[r2SCAN] C4 Ga1 Ti8 [I4/m], interstitial F: interstitial fluorine binding energy = 3.54 eV, volume change on inserting one F atom = 6.7 Å^3, change in total cell magnetisation on addition of one fluorine atom = 0.00 Bohr magnetons
[r2SCAN] half-Heusler NiZnSb, interstitial F: interstitial fluorine binding energy = 0.85 eV, volume change on inserting one F atom = 6.8 Å^3, change in total cell magnetisation on addition of one fluorine atom = 0.00 Bohr magnetons
[r2SCAN+rVV10] Ta4BTe8 [Pbam], interstitial F: interstitial fluorine binding energy = 2.28 eV, volume change on inserting one F atom = 2.3 Å^3, change in total cell magnetisation on addition of one fluorine atom = 0.00 Bohr magnetons
[PBEsol] Pt3 Sb4 Sn2 [Pm], interstitial F: interstitial fluorine binding energy = 2.22 eV, volume change on inserting one F atom = 11.5 Å^3, change in total cell magnetisation on addition of one fluorine atom = 0.00 Bohr magnetons
[r2SCAN] Ta3 W1 [Immm], interstitial F: interstitial fluorine binding energy = 0.93 eV, volume change on inserting one F atom = 9.7 Å^3, change in total cell magnetisation on addition of one fluorine atom = 0.00 Bohr magnetons
[r2SCAN] B4 Ca1 Nb1 [P6/mmm], interstitial F: interstitial fluorine binding energy = 1.44 eV, volume change on inserting one F atom = 11.9 Å^3, change in total cell magnetisation on addition of one fluorine atom = 0.00 Bohr magnetons
[r2SCAN] C1 N2 Ta6 [P-31m], interstitial F: interstitial fluorine binding energy = 0.28 eV, volume change on inserting one F atom = 6.6 Å^3, change in total cell magnetisation on addition of one fluorine atom = 0.00 Bohr magnetons
[r2SCAN] Ge2 Pd5 [C2/c], interstitial F (remark: with the framework broken): interstitial fluorine binding energy = 1.14 eV
[r2SCAN] ordered Mg0.5Cd0.5O [R-3m], interstitial F (remark: with the framework broken): interstitial fluorine binding energy = -0.84 eV
[r2SCAN] N6 Y5 Zr1 [C2/m], interstitial F: interstitial fluorine binding energy = 2.71 eV, volume change on inserting one F atom = 12.3 Å^3, change in total cell magnetisation on addition of one fluorine atom = 0.00 Bohr magnetons
[r2SCAN] C3 Ga2 Zr5 [R-3m], interstitial F: interstitial fluorine binding energy = 4.06 eV, volume change on inserting one F atom = 3.7 Å^3, change in total cell magnetisation on addition of one fluorine atom = 0.00 Bohr magnetons
[r2SCAN] O4 Ru1 Zn1 [P2/c], interstitial F (remark: with one O atom pushed out of its site, with the framework broken): interstitial fluorine binding energy = 0.24 eV
[PBEsol] Y2PtGe [P21/m], interstitial F: interstitial fluorine binding energy = 4.01 eV, volume change on inserting one F atom = 5.0 Å^3, change in total cell magnetisation on addition of one fluorine atom = 0.00 Bohr magnetons
[r2SCAN] ordered TiGe0.5Si1.5 [C222_1], interstitial F: interstitial fluorine binding energy = 0.66 eV, volume change on inserting one F atom = 15.1 Å^3, change in total cell magnetisation on addition of one fluorine atom = 0.00 Bohr magnetons
[PBEsol] Mo3C2 [R-3c], interstitial F: interstitial fluorine binding energy = 0.43 eV, volume change on inserting one F atom = 5.7 Å^3, change in total cell magnetisation on addition of one fluorine atom = 0.00 Bohr magnetons
[r2SCAN] Mo2C [Pbcn], interstitial F: interstitial fluorine binding energy = -0.18 eV, volume change on inserting one F atom = 10.0 Å^3, change in total cell magnetisation on addition of one fluorine atom = 0.00 Bohr magnetons
[r2SCAN] Ni5 Pt7 [C2/m], interstitial F: interstitial fluorine binding energy = 0.31 eV, volume change on inserting one F atom = 14.6 Å^3, change in total cell magnetisation on addition of one fluorine atom = 1.32 Bohr magnetons
[r2SCAN] Al1 N2 Zr4 [Cmcm], interstitial F: interstitial fluorine binding energy = 2.92 eV, volume change on inserting one F atom = 7.0 Å^3, change in total cell magnetisation on addition of one fluorine atom = 0.00 Bohr magnetons
[r2SCAN] C7 Nb10 [C2/m], interstitial F: interstitial fluorine binding energy = 2.59 eV, volume change on inserting one F atom = 4.5 Å^3, change in total cell magnetisation on addition of one fluorine atom = 0.00 Bohr magnetons
[r2SCAN] Ni2 Si1 [Pnma], interstitial F: interstitial fluorine binding energy = -0.88 eV, volume change on inserting one F atom = 16.2 Å^3, change in total cell magnetisation on addition of one fluorine atom = 0.00 Bohr magnetons
[SCAN] ordered Hf0.5Zr0.5O2 [P2_1/c], interstitial F: interstitial fluorine binding energy = -0.06 eV, volume change on inserting one F atom = 0.2 Å^3, change in total cell magnetisation on addition of one fluorine atom = 1 Bohr magnetons
[r2SCAN] Sb1 Si2 Ti5 [I4/mcm], interstitial F: interstitial fluorine binding energy = 4.45 eV, volume change on inserting one F atom = 5.1 Å^3, change in total cell magnetisation on addition of one fluorine atom = 0.00 Bohr magnetons
[r2SCAN] Co13 Pt3 [P-6m2], interstitial F: interstitial fluorine binding energy = 0.68 eV, volume change on inserting one F atom = 15.1 Å^3, change in total cell magnetisation on addition of one fluorine atom = 1.02 Bohr magnetons
[r2SCAN] Ir2BeGa [Fm-3m], interstitial F: interstitial fluorine binding energy = -1.46 eV, volume change on inserting one F atom = 12.2 Å^3, change in total cell magnetisation on addition of one fluorine atom = 0.00 Bohr magnetons